Q: What does rev-vdW-DF2 with HSE06 band edges give for Ta on In's site in zinc-blende InP in F-43m (with the pure elements as reservoirs) (remark: not checked against measurements)?
A: The ΔH$_{f}$ (E$_{F}$ = E$_{VBM}$ + E$_{g}$/2) is 1.25 eV and the thermodynamically stable charge state at E$_{F}$ = E$_{VBM}$ + E$_{g}$/2 is 1 e.